Task: estimate the r2SCAN + spin-orbit coupling result for electrons in Bi2Ge3Te6 (R-3m) (remark: The undoped crystal's own electrons and holes change the coefficient by 10 μV/K or more up to 10¹⁹ per cm³ at 300 K, up to 10¹⁹ at 600 K and up to 10²⁰ at 900 K, and the second set's often at heavier doping and lower temperature too. Those values, of which some even have their sign reversed, hang on the gap, and on giving electrons and holes the same relaxation time. r2SCAN usually makes a gap too narrow. HSE06 gives these bands a gap of 0.19 eV).
Answer: peak relaxation-time-normalized power factor at room temperature 22 ×10¹⁰ W/(m K² s), peak relaxation-time-normalized power factor at 600 K 52 ×10¹⁰ W/(m K² s) and peak relaxation-time-normalized power factor at 900 K 67 ×10¹⁰ W/(m K² s)

Q: What does r2SCAN + spin-orbit coupling give for electron carriers in W3Se2S4 (P3m1, no. 156) (remark: The undoped crystal's own electrons and holes change the coefficient by 10 μV/K or more up to 10¹⁸ per cm³ at 900 K, and the second set's often at heavier doping and lower temperature too. Those values hang on the gap, and on giving electrons and holes the same relaxation time. r2SCAN usually makes a gap too narrow. HSE06 gives these bands a gap of 1.06 eV)?
A: The maximum PF/τ at room temperature with a Seebeck coefficient of at least 100 μV/K in magnitude is 11 ×10¹⁰ W/(m K² s).